Calculated properties

- (11-20)-oriented trigonal Ge2SiC surface [P3m1], 5.4 Å film: RPBE mean density of states in a window of roughly ±0.2 eV centred on E_F 0.587 states/eV per atom
- TaMoSe4 [Cm], sheet, 3 layers: DFT (LDA) mean density of states in a window of roughly ±0.2 eV centred on E_F 0.600 states/eV per atom
- TaGe2, slab model of the (0001) surface, about 9 Å thick, with Si for the outermost Ge: WC mean density of states in a window of roughly ±0.2 eV centred on E_F 0.760 states/eV per atom
- TiAl [P-3m1], (10-10) surface, 5.1 Å film: DFT (LDA) mean density of states in a window of roughly ±0.2 eV centred on E_F 1.281 states/eV per atom
- (11-20)-oriented trigonal CoPtNi surface [P3m1], 4.0 Å film: DFT-PBE mean density of states in a window of roughly ±0.2 eV centred on E_F 1.415 states/eV per atom, spin polarization around the Fermi energy -68.45 %, largest local magnetic moment (spin contribution) 2.035 Bohr magnetons
- hexagonal Cr2SbTe [P-6m2]: DFT-PBEsol mean density of states in a window of roughly ±0.2 eV centred on E_F 0.578 states/eV per atom, mean magnitude of the group velocity on the Fermi surface 4.162 10⁵ m/s, spin polarization around the Fermi energy 29.12 %, largest local magnetic moment (spin contribution) 2.909 Bohr magnetons
- monoclinic MoReS3Se [Pm], nanosheet, 1 layer: DFT (LDA) mean density of states in a window of roughly ±0.2 eV centred on E_F 0.561 states/eV per atom
- Mn2IrPt [C2/m], (001) surface, 4.3 Å film: DFT-PBEsol (remark: not the ground state) mean density of states in a window of roughly ±0.2 eV centred on E_F 1.228 states/eV per atom, spin polarization around the Fermi energy 30.35 %, largest local magnetic moment (spin contribution) 3.403 Bohr magnetons
- MgAl2, (0001) film, about 7 Å thick ({111} on the underlying cubic axes), with Cd for the outermost Al: LDA+SOC (remark: doubtful) mean density of states in a window of roughly ±0.2 eV centred on E_F 0.357 states/eV per atom
- (11-20)-oriented trigonal TiWCN surface [P3m1], 5.7 Å film: DFT-PBEsol mean density of states in a window of roughly ±0.2 eV centred on E_F 0.653 states/eV per atom
- (10-10)-oriented hexagonal CoCu surface [P63/mmc], 8.5 Å film: DFT-PBEsol mean density of states in a window of roughly ±0.2 eV centred on E_F 0.921 states/eV per atom, spin polarization around the Fermi energy -61.44 %, largest local magnetic moment (spin contribution) 1.719 Bohr magnetons
- TiIrSi2 [Pmc21], (010) surface, 13.9 Å film: DFT-PBEsol mean density of states in a window of roughly ±0.2 eV centred on E_F 0.644 states/eV per atom
- (110)-oriented Heusler FeCo2In surface, 8.3 Å film: DFT-PBEsol mean density of states in a window of roughly ±0.2 eV centred on E_F 0.922 states/eV per atom, spin polarization around the Fermi energy -41.12 %, largest local magnetic moment (spin contribution) 2.759 Bohr magnetons
- NbMn [R-3m], (10-10) surface, 4.3 Å film: DFT (LDA) (remark: doubtful) mean density of states in a window of roughly ±0.2 eV centred on E_F 1.613 states/eV per atom
- TiH2, slab model of the (101) surface, about 8 Å thick: DFT-PBE mean density of states in a window of roughly ±0.2 eV centred on E_F 0.564 states/eV per atom
- Co4HfZrSi4 [C2/m]: DFT-PBE mean density of states in a window of roughly ±0.2 eV centred on E_F 0.532 states/eV per atom